Simulation summary

| Formula | System | Method | Shortest bond length Ru-Al [Å] | Longest bond length Ru-Al [Å] | Shortest bond length Ru-Ru [Å] | Longest bond length Ru-Ru [Å] | Bond length Ru-N (to the adsorbate) [Å] |
|---|---|---|---|---|---|---|---|
| bare RuAl(110) | surface Ru atom (bonded to 6 Al and 4 Ru, and to N of the adsorbate; 0.2 Å above the adsorbate-free surface's top heavy atom; one of 2 alike) beside intact adsorbed Zr(NMe2)4, coverage 1.00 per nm² | r2SCAN+rVV10 | 2.58 | 2.74 | 2.90 | 3.14 | 2.21 |